First-principles data

- CoPtO2 (R-3m), (10-10) top surface, current along [-12-10], single crystal with fully diffuse surfaces: r²SCAN + a Boltzmann size-effect model (remark: not checked against measurements; its bulk resistivity comes from a calculation that missed its lab check) square-wire resistivity at 295 K (5 nm wide) 9.52 μΩ cm, square-wire resistivity at 295 K (10 nm wide) 6.34 μΩ cm, square-wire resistivity at 295 K (20 nm wide) 4.60 μΩ cm
- PtAl2 (Fm-3m), fluorite structure, uniaxial compression along [110], other stress components relaxed: DFT-r2SCAN (remark: past the first instability in r2SCAN) shortest Al-Al distance (among the unstrained crystal's neighbours, at the highest stress) 2.88 Å, longest Al-Al distance (among the unstrained crystal's neighbours, at the highest stress) 3.28 Å, shortest Pt-Al distance (among the unstrained crystal's neighbours, at the highest stress) 2.54 Å, longest Pt-Al distance (among the unstrained crystal's neighbours, at the highest stress) 2.56 Å
- initially bare Au(111), after adsorbing 1.1 O per nm², removal of one surface atom as AuO(g), 0.87 nm² cell: RPBE//r²SCAN+rVV10 (remark: not checked against measurements; an upper bound) removal energy (at the easiest site found, with any ligands taken from the surface) 3.03 eV
- C_O-H complex near the a-Al2O3/a-InGaZnO4 interface, z = 0.1 Å into amorphous InGaZnO4, with z = 0 at interface 2: DFT-HSE06 (remark: one site in one model; a metastable level; the glass itself may hold the carrier; the passivant doesn't stay bonded at the defect; an unsure charge correction; its depth differs with its charge; this method missed its lab check) transition level above valence band of amorphous InGaZnO4 (+2/+1) 1.85 eV